CsSc3Au2Te6(110) slab (C2/m, monoclinic), 4.0 Å thick film; optB88-vdW; electron affinity (EA) 4.28 eV
TaNbP2 (Cm); PBE (remark: doubtful); polycrystalline shear modulus in the Voigt-Reuss-Hill approximation 111.0 GPa; Hill-averaged Young's modulus 280.5 GPa; Poisson's ratio (Voigt–Reuss–Hill average) 0.263
lautite (CuAsS), neutral S self-interstitial (S_i), 24-atom simulation cell; r2SCAN; largest host-atom relaxation distance 1.059 Å
indium monosulfide (InS) (P63/mmc, hexagonal), two-dimensional crystal, thickness of 4 layers; PBE0@PBE; electron affinity (EA) 4.30 eV
AuScSSe (P3m1, trigonal), two-dimensional crystal, 1 monolayer; PBE+D3(BJ) (remark: doubtful); electron affinity (EA) 4.75 eV
ordered Al0.5In1.5S3 (R3, rhombohedral); PBEsol; crystallographic density D_x 4.538 g/cc; average distance from each atom to its closest neighbor 2.464 Å; a-axis lattice constant 6.436 Å; unit-cell parameter c 17.25 Å; mean bond length at the Al site for 6-fold coordination 2.433 Å; mean bond length at the In site for 6-fold coordination 2.622 Å
PbCd2SeTe2 (Cm, monoclinic), neutral Te monovacancy (V_Te) (site 4 of 4), 36-atom simulation cell, with respect to the elemental phases; PBEsol; formation energy E_f 1.93 eV
B20 MnSi (P213), (001) surface, 6.7 Å film; PBEsol; E_surf 2.47 J/m2
wurtzite zinc telluride, neutral Zn monovacancy (V_Zn), 36-atom supercell at +1% (0001) epitaxial strain; PBE; mean radial displacement of the defect's first coordination shell (positive outward) -0.116 Å; largest host-atom relaxation distance 0.177 Å
GaAl2B2N5 (R3m, rhombohedral); PBEsol; a-axis lattice constant 2.916 Å; unit-cell parameter c 35.89 Å
NbWSe3S (Cm, monoclinic), two-dimensional crystal, 1 monolayer; PBE+D3(BJ); E_vac − E_F 5.47 eV
Pt2STe, neutral Te vacancy in a sheet, 36-atom cell, from the pure elements; PET-OMAD-S (machine-learned potential); formation energy E_f 1.15 eV
GST124 (GeSb2Te4) (R3m, rhombohedral), two-dimensional crystal, 1 monolayer; HSE06 (remark: doubtful); electron affinity (EA) 4.79 eV
InGaSeTe (P3m1, trigonal), Bi incorporated on the Se sublattice (Bi_Se) (next to 3 In), 1/8 substitution; PBE+D3(BJ); substitution energy 1.92 eV
SnGeSSe (R3m, rhombohedral), neutral Se self-interstitial (Se_i), 28-atom simulation cell; PBE0; theoretical maximum gap around the Fermi energy 1.211 eV; theoretical ε(lowest unoccupied) − ε(highest occupied) 1.211 eV
InN (F-43m), (110) surface, 8.9 Å film; r2SCAN; IP 5.32 eV